Formula  System  Method  Remark  Shift in adsorption energy vs. the clean surface (positive if weaker) [eV]
NH3(ads) on Ru(10-15) at a preadsorbed dmpd coverage of 1.2 nm⁻²  1.69 nm² cell, dmpd: 2,4-dimethylpentadienyl  RPBE//rev-vdW-DF2  the same calculation in rev-vdW-DF2 missed its lab check on clean surfaces; the clean surface's cell may differ in width  0.12